Formula & Space group & Functional & Remark & Result \\
\hline
rubidium niobium chloride RbNbCl$_{6}$ & #148 & r2SCAN+rVV10 & - & energy separation between the two highest valence bands 0.00 eV \\
Rb2H2P2O6·2H2O & P21/c & DFT-r2SCAN & - & average electron effective mass 0.90 mₑ \\
Hf$_{5}$Zn$_{4}$Al intermetallic & #123 & DFT-r2SCAN & - & electronic density of states N(E$_{F}$) with SO coupling 0.37 per eV per atom; SOC-corrected cohesive energy 4.20 eV atom⁻¹ \\
Y$_{2}$AgZn$_{3}$ intermetallic & #69 & DFT-r2SCAN & - & ratio of absorption cross-section to particle volume for a small sphere suspended in water at wavelengths of 400 to 700 nm 33 μm²/μm³; ratio of absorption cross-section to particle volume for a small sphere suspended in water at wavelengths of 700 to 1350 nm 5.1 μm²/μm³ \\
Zr$_{2}$Fe$_{2}$Rh$_{2}$GaAl & #115 & DFT-r2SCAN & - & formation energy per atom -0.6 eV atom⁻¹ \\
OsBrCl6 & C2/c & DFT-HSE06 & - & calculated bandgap 1.8 eV \\
Pr$_{2}$(C$_{2}$O$_{4}$)(HPO$_{3}$)$_{2}$·4H$_{2}$O & #2 & DFT-HSE06 & 4f levels left out & calculated bandgap 5.6 eV \\
actinium nickel technetium oxide AcNiTcO$_{6}$ & #149 & r2SCAN+U & - & effective mass of conduction electrons within the a–b plane 0.73 mₑ; electron effective mass m$_{e}$* along the c direction 1.2 mₑ \\
Sr$_{2}$MnSbSe$_{5}$ & #36 & r2SCAN+rVV10 & - & total magnetic moment per atom 0.4 Bohr magnetons per atom \\
delta′-LiAl3 & Pm-3m & DFT-r2SCAN & - & average volume per atom 16 A^3/atom \\
strontium copper plutonium sulfide Sr$_{2}$Cu$_{2}$PuS$_{5}$ & #12 & DFT-HSE06 & - & calculated smallest direct band-gap energy E$_{g}$,dir 1.06 eV \\
HfPd$_{2}$Zn intermetallic & #225 & DFT-r2SCAN & - & PDOS(E$_{F}$) of hafnium 5d orbitals per eV per atom of Hf 0.92; PDOS(E$_{F}$) of palladium 4d orbitals per eV per atom of Pd 0.22; PDOS(E$_{F}$) of zinc 3d orbitals per eV per atom of Zn 0.008 \\
KH$_{4}$Cl$_{5}$ & #88 & DFT-HSE06 & - & calculated smallest direct band-gap energy E$_{g}$,dir 7.11 eV; calculated E$_{g}$^SOC 6.97 eV \\
BaCa$_{2}$Ag$_{2}$ intermetallic & #139 & DFT-r2SCAN & - & unscreened plasma energy of the conduction electrons 3.40 eV; minimum unscreened ħω_p over polarizations 3.30 eV; lowest bulk plasmon energy 7.91 eV; localized surface plasmon resonance quality factor −ε$_{1}$/ε$_{2}$ at 633 nm 1.8; fraction of incident sunlight absorbed by an opaque specimen 30 %; luminous transmittance of a 10 nm thick film 56 % \\
RuRhPd$_{2}$ intermetallic & #160 & DFT-r2SCAN & - & unscreened plasma energy of the conduction electrons 6.30 eV; minimum unscreened ħω_p over polarizations 5.79 eV; lowest bulk plasmon energy 8.98 eV; localized surface plasmon resonance quality factor −ε$_{1}$/ε$_{2}$ at 633 nm 0.56; fraction of incident sunlight absorbed by an opaque specimen 24 %; luminous transmittance of a 10 nm thick film 11 % \\
C$_{24}$H$_{24}$CuN$_{6}$O$_{8}$S$_{2}$ & #2 & r2SCAN+rVV10 & - & width of the fully spin-polarized energy window below the VBM 0.14 eV; spin splitting between the conduction band edges 0.85 eV \\